Simulation summary

DFT-LDA gives Cr4Ru8BeSn3 (Pm-3m) (remark: not the ground state) an E_MCA (positive: easy axis, negative: easy plane) of 0.000 meV atom⁻¹, a magnetocrystalline anisotropy energy density (positive for an easy axis) of 0.000 MJ/m³, an orbital moment of the most magnetic element of 0.000 μB, a mixing energy relative to CrRu2Sn and CrRu2Be in the Fm-3m structure of 38.93 meV atom⁻¹, an isotropic Poisson ratio (VRH) of 0.328 and an aggregate compressional wave velocity VP of 6.076 km/s.
rVV10 predicts that Mn3CoNi4Al8 (I4/mmm) has an E_MCA (positive: easy axis, negative: easy plane) of 0.051 meV atom⁻¹, a magnetocrystalline anisotropy energy density (positive for an easy axis) of 0.659 MJ/m³, an orbital moment of the most magnetic element of 0.028 μB, a mixing energy relative to MnNiAl2 and CoNiAl2 in the P4/mmm structure of 15.41 meV atom⁻¹, an isotropic Poisson ratio (VRH) of 0.298 and an aggregate compressional wave velocity VP of 6.574 km/s.